* a Si dangling bond (backed by three O) near the interface of SiO2 on the polar faces of 4H-SiC, 4.6 Å into the amorphous SiO2 from interface 1, the Si face, (0001), of 4H-SiC against SiO2, total charge 0, reaction: Si-H + H2S → Si-SH + H2: HSE (remark: one path at one site in one model; an end point may not be fully relaxed; not checked against measurements) energy of the reaction's starting structure, taking the isolated uncharged passivated site plus H2S in vacuum as zero 0.53 eV, TS energy vs. isolated neutral passivated site + H2S(g) 2.53 eV